First-principles data

Task: estimate the r2SCAN result for C on Mg's site in MgZn3Se4 [P-43m] (an ordered alloy) (remark: this charge state isn't settled).
Answer: carbon Bader net charge at a total defect charge of -2 -0.86 e

Q: What does r2SCAN+rVV10 give for interstitial C in Bi3SbTe6 [R-3m] (an ordered alloy) (remark: this charge state isn't settled)?
A: The carbon Bader net charge at a total defect charge of 0 is -1.17 e.